| Formula | Case | Functional | Remark | ΔE$_{seg}$ (bulk Ru substitutional reference, negative = exothermic segregation) [eV] |
|---|---|---|---|---|
| titanium at the (20$\bar{2}$1)[1$\bar{2}$10] symmetric tilt grain boundary in hcp ruthenium | replacing Ru at the most compressed boundary site, coverage of one solute atom per 0.72 nm² | r²SCAN | this method missed its lab check | 0.01 |